DFT results

## La5Ge3 (P63/mcm)
rev-vdW-DF2 results
local spin moment on La: 0.00 μ_B